First-principles data

Compound	Space group	System	Functional	Remark	Result
barium platinum oxide Ba2Pt3O8	C2/m, #12	(100) facet, outermost layer Ba, subsurface 3 O	DFT (r2SCAN)	The ionisation energy lies outside the usual range, so it may be wrong	γ_surf 0.6 J/m²
chalcopyrite BeSiAs2	-	native Be interstitial, at the chemical potential limit most favorable to the defect	r²SCAN with HSE06 band edges	-	E_form (EF at midgap) 2.79 eV
lanthanum aluminum oxide La3AlO6	Cmc2_1, #36	O monovacancy, 8b (0.16, 0.01, 0.27)	DD-RSH-CAM	-	(2-/-) double acceptor level above the valence band 6.52 eV; (2-/-) double acceptor level below the conduction band 0.64 eV
layered perovskite Ca3Ti2O7	-	self-trapped electron polaron	DFT (r2SCAN)	-	EST 0.05 eV; level depth from the CBM (E_CBM − E) 0.73 eV; lattice deformation energy 0.68 eV
TmBi2O4Cl	P4/mmm	(001) surface, ending in half a plane of Cl over Bi, from the bulk band edges	DFT (r2SCAN)	4f levels left out	valence band maximum below the vacuum level 6.9 eV
lithium tantalum oxide Li7TaO6	R3, #146	Li-site Ni, 9b (0.02, 0.73, 0.56)	hybrid DFT (HSE06)	-	(+/2+) double donor level above the valence band 0.78 eV; (+/2+) double donor level below the conduction band 5.32 eV; (0/+) donor level above the valence band 3.32 eV; (0/+) donor level below the conduction band 2.78 eV; (-/0) acceptor level above the valence band 4.93 eV; (-/0) acceptor level below the conduction band 1.16 eV
Co2Pt	C2/m	(001) surface, ending in half a plane of Co over Pt	DFT (r2SCAN)	-	electron work function 4.7 eV
ScFe6Sn6 intermetallic	P6/mmm, #191	(0001) facet, outermost layer 2 Sn, subsurface Sn and, on the other side, outermost layer Sn, subsurface 3 Fe	DFT (r2SCAN)	-	surface energy averaged over both terminations 1.00 J/m²; average isotropic surface stress (positive = tensile) 2.6 N/m
Ba3 C1 F7 O3 Sc1	Cmcm, #63	neutral C monovacancy, in the carbon-rich limit	DFT (r2SCAN)	-	E_f 6.5 eV
zinc platinum fluoride ZnPtF6	R-3, #148	Pt-on-Zn antisite	r²SCAN with HSE06 band edges	further charges may be stable	unpaired electron number in the q = +2 state 0.00; unpaired electron number in the q = +1 state 1; unpaired electron number in the q = 0 state 2
AlN	P63mc	Ni migration by the interstitial mechanism, wurtzite, charge 0	DFT (r2SCAN)	-	migration barrier within the (0 0 1) plane 0.94 eV; migration barrier ΔEm in all three dimensions (upper limit) 2.10 eV
Cs2TcF6	P-3m1	(01-11) surface, ending in 2 F over F	DFT (r2SCAN)	-	γ_surf 0.2 J/m²
HfO2 (hafnium dioxide)	Pca2_1, #29	vacancy–H defect pair (V_{Hf}–H_{i})	hybrid DFT (HSE06)	v_Hf–H_i(-5) may not be converged	spin magnetic moment in the -5 charge state 0 μB
ZnInGaO4 (IGZO)	R3m, #160	O-site Se, position 3a, x/a = 0, y/b = 0, z/c = 0.36	r²SCAN with HSE06 band edges	further charges may be stable	300 K emission peak width (FWHM) for capture of a CBM electron by the +1 charge state 0.51 eV
C1 O1 Zr4	P2/m, #10	(001) facet, outermost layer half a layer of O, subsurface Zr	DFT (r2SCAN)	-	change in distance of the outermost O atoms from the slab midplane on relaxation -0.17 Å
silver copper gallium oxide AgCuGa2O4	P-6m2, #187	(10-11) facet, outermost layer half a layer of Ga, subsurface O, from the bulk band edges	DFT (r2SCAN)	-	electron affinity (EA) 3.7 eV
As1 S2 Sb2	C2/m, #12	(10-1) facet, outermost layer S, subsurface Sb and As, from the bulk band edges	hybrid DFT (HSE06)	-	valence band maximum below the vacuum level 5.1 eV
S4 Se2 W3	P3m1, #156	(0001) facet, outermost layer S, subsurface W, S, S, W, S and Se, from the bulk band edges	r²SCAN+rVV10	-	valence band maximum below the vacuum level 5.3 eV
hexagonal lanthanum(III) oxide	P-3m1, #164	Zr–vacancy defect pair (Zr_{La}–V_{La})	hybrid DFT (HSE06)	the host may rearrange around Zr_La–v_La(-4); Zr_La–v_La(-4) may not be converged	spin magnetic moment in the -4 charge state 0 μB
Sc4PtZn2Ga intermetallic	R-3m, #166	(11-20) facet, outermost layer Sc4PtZn2Ga, subsurface Sc4PtZn2Ga	DFT (r2SCAN)	-	γ_surf 1.4 J/m²
Sc3IrZn2 intermetallic	Cmmm, #65	(110) facet, outermost layer half a layer of Sc, subsurface Zn, Sc and Ir	DFT (r2SCAN)	-	direction-averaged surface stress (tensile positive) 1.1 N/m
barium zinc platinum oxide Ba3ZnPtO6	R-3c, #167	O-site F, at the chemical potential limit most favorable to the defect	r²SCAN with HSE06 band edges	-	formation energy (charge +1, Fermi level at VBM) -0.23 eV; formation energy (charge 0, Fermi level at VBM) 1.89 eV; formation energy (charge -1, Fermi level at VBM) 4.40 eV
D8m pentavanadium trisilicide	-	isolated Te impurity	DFT (r2SCAN)	it replaces Si	solution enthalpy at the solid solubility limit 1.49 eV; solute misfit volume 8.2 Å³ per solute atom
alpha-strontium orthophosphate	R-3m, #166	O monovacancy, lattice site 18h, frac. coords 0.16 0.84 0.57, in the growth limit where the defect forms most readily	r²SCAN with HSE06 band edges	further charges may be stable	E_form (EF at midgap) 1.01 eV
As4 Cd2 Si1	Pnma, #62	Cd monovacancy	r²SCAN with HSE06 band edges	further charges may be stable	(-/0) acceptor level above the valence band 0.02 eV; (-/0) acceptor level below the conduction band 0.75 eV; (2-/-) double acceptor level above the valence band 0.08 eV; (2-/-) double acceptor level below the conduction band 0.69 eV
Ca4AuSn3	P4/mmm	(110) surface, ending in Ca4AuSn3 over Ca4AuSn3	DFT (r2SCAN)	-	γ_surf 0.6 J/m²
rhombohedral lanthanum aluminum oxide	R-3c, #167	O-site F, at the chemical potential limit most favorable to the defect	r²SCAN with HSE06 band edges	further charges may be stable	formation energy (charge +1, Fermi level at VBM) -3.55 eV
barium aluminum selenide BaAl2Se4	P4/nbm, #125	(100) facet, outermost layer 2 Se, subsurface BaAl2	r²SCAN+rVV10	-	change in distance of the outermost Se atoms from the slab midplane on relaxation 0.02 Å
Ba3TiS5	I4/mcm	P on S's site, site 16l at 0.15 0.65 0.35	hybrid DFT (HSE06)	-	(+/2+) double donor level above the valence band 0.26 eV; (+/2+) double donor level below the conduction band 1.95 eV; (-/+) transition level above the valence band 1.06 eV; (-/+) transition level below the conduction band 1.15 eV
MgNiO2	P4/mmm	(210) surface, ending in MgO over NiO, from the bulk band edges	r²SCAN+U	-	electron affinity (EA) 1.5 eV
Si2ON2	Cmc21	C on Si's site	r²SCAN with HSE06 band edges	-	no-phonon line energy for hole trapping by the defect in charge state -2 5.11 eV; structural relaxation energy after a defect of charge -2 captures a hole 2.08 eV; average phonon energy for hole capture in charge state -2 84 meV; lower-bound Huang-Rhys factor for capture of a hole by the defect with charge -2 24.8; classical energy barrier for hole capture by multiphonon emission at charge -2 1.11 eV; luminescence peak if a centre of charge -2 captures a hole radiatively 3.03 eV
baddeleyite (zirconium oxide)	-	Cl–vacancy defect pair (Cl_{O}–V_{O})	DFT (r2SCAN)	Cl_O–v_O(+5) may not be converged	metastable (4+/5+) transition level above the valence band -0.51 eV